formula  space group  system  functional  remark  result  experiment
BePtS2  P-4m2, #115  temperature: 300  Boltzmann equation in r2SCAN  -  mean lattice thermal conductivity at 300 K by the Boltzmann equation in r2SCAN 46.87 W/(m K); lattice thermal conductivity in r2SCAN at 300 K in the worst direction 17.09 W/(m K); ratio of the lattice thermal conductivity in r2SCAN at 300 K in the best direction to that in the worst 3.6; mean width of the phonons, as a share of their frequency, in r2SCAN at 300 K 0.3 %; share of the lattice thermal conductivity that is tunnelling between modes at 300 K by the Boltzmann equation in r2SCAN 0.11 %  -
Sr6PbFe4O10Cl6  P4/mmm, #123  -  r2SCAN+U  -  volume 18.1 Å³/atom  -
Na2W2O7  Cmc21  -  DD-r2SCANH with spin-orbit coupling  -  theoretical band gap 4.36 eV  -
ZnBeS2  P-4m2, #115  temperature: 300  Boltzmann equation in r2SCAN  -  mean lattice thermal conductivity at 300 K by the Boltzmann equation in r2SCAN 27.66 W/(m K); lattice thermal conductivity in r2SCAN at 300 K in the worst direction 20.7 W/(m K); ratio of the best direction's lattice thermal conductivity to the worst's at 300 K by the Boltzmann equation in r2SCAN 1.50; mean width of the phonons, as a share of their frequency, at 300 K by the Boltzmann equation in r2SCAN 0.60 %; share of the lattice thermal conductivity that is tunnelling between modes at 300 K by the Boltzmann equation in r2SCAN 0.00 %  -
Na2In2Bi2Sb5As  Pmn2_1, #31  -  r2SCAN meta-GGA  -  shear modulus 12 GPa; Young's modulus 31 GPa  -
MoBO3  R-3c  temperature: 300  HSE06 hybrid DFT  without scattering by spins  lattice thermal conductivity in its best direction at 300 K by the Boltzmann equation in HSE06 37.48 W/(m K); mean lattice thermal conductivity with one isotope of each element at 300 K by the Boltzmann equation in HSE06 38.86 W/(m K); lattice thermal conductivity along a at 300 K by the Boltzmann equation in HSE06 37.48 W/(m K); lattice thermal conductivity along b at 300 K by the Boltzmann equation in HSE06 37.48 W/(m K); lattice thermal conductivity along c at 300 K by the Boltzmann equation in HSE06 33.35 W/(m K)  -
NaCaNb2O6  Pmn2_1, #31  -  r2SCAN meta-GGA  -  least plasma energy over polarisations 3.46 eV; ratio of the second-greatest to the greatest of the three principal plasma energies 0.99; share of sunlight that a flat surface absorbs 59 %; transmittance of daylight through a film 10 nm thick 96 %; plasmonic quality −ε1/ε2 at 633 nm 0.00; reflectance at 633 nm 1 %  -
B4As3P  I-42m  -  r2SCAN meta-GGA  -  density 4.72 g/cm³; energy above competing phases 28 meV/atom; cohesive energy 4.79 eV/atom  -
YScSi2O4N2  C2/c, #15  -  r2SCAN meta-GGA  -  net magnetic moment 0.00 μB/atom  -
wurtzite ZnS  -  temperature: 300  HSE06 hybrid DFT  -  lattice thermal conductivity along c at 300 K by the Boltzmann equation in HSE06 36.61 W/(m K)  ZnS (phase not stated): thermal conductivity 27 W/(m K) (grade ZnS(m))
Hf4CN3  P3m1, #156  -  DFT (PBEsol)  -  density 13.70 g/cm³; energy above competing phases 41 meV/atom; states at Fermi level 0.31 per eV per atom  -
LiGaWMo2O8  Cm, #8  -  HSE06 hybrid DFT  -  formation energy -1.94 eV/atom  -
TaZn3  Pm-3m, #221  (310) slab  r2SCAN meta-GGA  -  surface energy 2.16 J/m2  -
PbSn2Po2Te  I4/mmm, #139  -  r2SCAN+rVV10  -  volume 33.9 Å³/atom  -
Pd2P3S  C2/c, #15  wavelength: 630, thickness: 500, diameter: 5, bias: 0, gap: G0W0, bands: semilocal  a photodiode's simulation (drift-diffusion, with G0W0's gap and AMSET on r2SCAN's bands)  -  quantum efficiency at 630 nm 100 %  -
K4Ni3F10  I4/mmm, #139  -  r2SCAN+U  -  net magnetic moment 0.00 μB/atom  -
ordered Hg0.5Zn0.5Te  P-4m2, #115  -  r2SCAN meta-GGA  -  formation energy -0.37 eV/atom  -
rocksalt LaP  -  (100) slab  r2SCAN meta-GGA  -  surface energy 0.66 J/m2  -
K2PrSbS4  C2, #5  -  r2SCAN meta-GGA  -  volume 27.7 Å³/atom  -
La2O  P4/mmm, #123  (110) slab  r2SCAN meta-GGA  -  surface energy 0.69 J/m2  -
ThCr2Si2-type TlCo2S2  I4/mmm  -  r2SCAN meta-GGA  -  shear modulus 26 GPa; Young's modulus 67 GPa  -
NdScTe2  R-3m, #166  -  r2SCAN meta-GGA  -  width of the hyperbolic range of photon energy 0.00 eV; chroma C* 28; lightness L* 48; redness a* 28; yellowness b* -3; least plasma energy over polarisations 4.66 eV  -
Pb2SnO6  C2/m  temperature: 300  Boltzmann equation in r2SCAN  -  mean lattice thermal conductivity at 300 K by the Boltzmann equation in r2SCAN 13.04 W/(m K); lattice thermal conductivity in r2SCAN at 300 K in the worst direction 7.02 W/(m K); ratio of the lattice thermal conductivity in r2SCAN at 300 K in the best direction to that in the worst 3.2; mean width of the phonons, as a share of their frequency, in r2SCAN at 300 K 1.4 %; share of the lattice thermal conductivity that is tunnelling between modes at 300 K by the Boltzmann equation in r2SCAN 1.67 %  -
LiCuMn5Te8  P3m1  wavelength: 633, thickness: 10  r2SCAN meta-GGA  -  yellowness b* -3; chroma C* 3; share of sunlight that a flat surface absorbs 58 %; transmittance of daylight through a film 10 nm thick 52 %; width of the hyperbolic range of photon energy 0.00 eV; contrast of the reflectance between polarisations at 633 nm 1 points  -